Calculated properties

1. Ti2ReHg (space group P4/mmm): r²SCAN bare plasma frequency ωpl 3.95 eV, root-mean-square Fermi velocity 3.84 ×10⁵ m/s, interconnect figure of merit ρλ 12.4 ×10⁻¹⁶ Ω m², ωp,min 3.86 eV, maximum plasma frequency 3.99 eV, resistivity–mean free path product along the best axis 11.9 ×10⁻¹⁶ Ω m²
2. HfNb3Mn4 (space group P4/mmm): r²SCAN bare plasma frequency ωpl 5.27 eV, root-mean-square Fermi velocity 6.28 ×10⁵ m/s, interconnect figure of merit ρλ 12.0 ×10⁻¹⁶ Ω m²
3. Hf5RuZn4 (space group P4/mmm): r²SCAN bare plasma frequency ωpl 2.15 eV, root-mean-square Fermi velocity 3.44 ×10⁵ m/s, interconnect figure of merit ρλ 39.2 ×10⁻¹⁶ Ω m², ωp,min 2.08 eV, maximum plasma frequency 2.19 eV, resistivity–mean free path product along the best axis 39.2 ×10⁻¹⁶ Ω m²
4. Y3CBiN (space group P-3m1): r²SCAN bare plasma frequency ωpl 3.77 eV, root-mean-square Fermi velocity 5.94 ×10⁵ m/s, interconnect figure of merit ρλ 26.1 ×10⁻¹⁶ Ω m², ωp,min 0.31 eV, maximum plasma frequency 4.61 eV, resistivity–mean free path product along the best axis 17.5 ×10⁻¹⁶ Ω m²